DFT results

1. rutile GeO2 in P42/mnm, No. 136, Ga–Si complex (Ga_Ge–Si_Ge), charge +1, spin 1, about Cs symmetry, nucleus: O with 2 Ge at 1.86 to 1.87 Å and 1 Ga at 1.93 Å, 2.7 Å from the atom with the most spin, mean of 2 alike: HSE06 net p spin on the atom (in its PAW sphere) 0.027 electrons
2. monoclinic HfO2 in P21/c, Lu on Hf's site next to Zr on Hf's site, charge +1, spin 1, about C1 symmetry, nucleus: O with 1 Zr at 2.07 Å, 1 Hf at 2.10 Å, 1 O at 2.34 Å and 1 Lu at 2.43 Å, 2.95 Å from the atom with the most spin: HSE06 net p spin on the atom (in its PAW sphere) 0.411 electrons
3. alpha-quartz SiO2 in P3221, No. 154, S–vacancy complex (S_O–V_O), charge -1, spin 1/2, about C1 symmetry, nucleus: O with 2 Si at 1.60 to 1.69 Å, 1.69 Å from the atom with the most spin: HSE06 (remark: a lower, rearranged state exists) net p spin on the atom (in its PAW sphere) 0.060 electrons
4. beta-Ga2O3, Mo dopant on a Ga site, charge 0, spin 3/2, on the Ga site with 6 O at a mean 2.00 Å, about Cs symmetry, nucleus: O with 2 Ga at 1.82 Å and 1 Mo at 2.06 Å, 2.06 Å from the atom with the most spin: HSE06 net p spin on the atom (in its PAW sphere) 0.027 electrons
5. wurtzite AlN, C–Y complex (C_N–Y_Al), charge 0, spin 1/2, about C3v symmetry, nucleus: N with 4 Al at 1.88 to 1.90 Å, 2.88 Å from the atom with the most spin, mean of 3 alike: HSE06 net p spin on the atom (in its PAW sphere) 0.032 electrons
6. A-La2O3, Fe dopant on a La site, charge +3, spin 2, about C1 symmetry, nucleus: O with 1 Fe at 1.71 Å and 3 La at 2.47 to 2.50 Å, 1.71 Å from the atom with the most spin: HSE06 (remark: this charge is never the stable one; a lower, rearranged state exists) net p spin on the atom (in its PAW sphere) -0.007 electrons
7. sapphire (Al2O3), F–Ge complex (F_O–Ge_Al), charge -1, spin 1/2, about C1 symmetry, nucleus: O with 4 Al at 1.87 to 1.98 Å, 2.89 Å from the atom with the most spin: HSE06 (remark: this charge is never the stable one) net p spin on the atom (in its PAW sphere) 0.024 electrons
8. monoclinic ZrO2 in P21/c, No. 14, Ca–Ta complex (Ca_Zr–Ta_Zr), charge 0, spin 1/2, about C1 symmetry, nucleus: O with 3 Zr at 2.06 to 2.23 Å, 2.61 Å from the atom with the most spin: HSE06 (remark: this charge is never the stable one) net p spin on the atom (in its PAW sphere) 0.064 electrons
9. wurtzite ZnO in P63mc, Ag on Zn's site next to Sn on Zn's site, charge +2, spin 1/2, about C1 symmetry, nucleus: O with 3 Zn at 1.98 Å and 1 Ag at 2.15 Å, 2.15 Å from the atom with the most spin: HSE06 net p spin on the atom (in its PAW sphere) 0.198 electrons
10. zircon-type HfSiO4, F–Si complex (F_O–Si_Hf), charge +2, spin 1/2, about C1 symmetry, nucleus: O with 1 Si at 1.67 Å and 1 Hf at 2.15 Å, with the most spin: HSE06 net p spin on the atom (in its PAW sphere) 0.611 electrons
11. MgO in Fm-3m, No. 225, Li–Na complex (Li_Mg–Na_Mg), charge 0, spin 1, about C2v symmetry, nucleus: O with 4 Mg at 2.03 to 2.15 Å and 1 Na at 2.27 Å, with the most spin, mean of 2 alike: HSE06 (remark: HSE06, which gave the structure, may spread the hole too far) net p spin on the atom (in its PAW sphere) 0.581 electrons
12. HfZrO4 in Pc, Sr on Hf's site next to Y on Hf's site, polar orthorhombic phase, Hf and Zr in alternate (001) planes, charge 0, spin 1/2, about C1 symmetry, nucleus: O with 2 Zr at 2.11 to 2.13 Å, 1 O at 2.30 Å and 1 Sr at 2.45 Å, with the most spin: HSE06 (remark: a lower, rearranged state exists) net p spin on the atom (in its PAW sphere) 0.573 electrons
13. C-type Y2O3, Ca–Ca complex (Ca_Y–Ca_Y), charge -1, spin 1/2, on the Y site with 6 O at a mean 2.28 Å and the Y site with 6 O at a mean 2.28 Å, about C1 symmetry, nucleus: O with 3 Y at 2.25 to 2.28 Å and 1 Ca at 2.31 Å, 2.93 Å from the atom with the most spin: HSE06 (remark: this charge is never the stable one) net p spin on the atom (in its PAW sphere) 0.045 electrons
14. Si2N2O in Cmc21, No. 36, Co dopant on a Si site, charge +1, spin 3, about C1 symmetry, nucleus: O with 1 Si at 1.63 Å and 1 Co at 1.74 Å, 1.74 Å from the atom with the most spin: HSE06 net p spin on the atom (in its PAW sphere) 0.316 electrons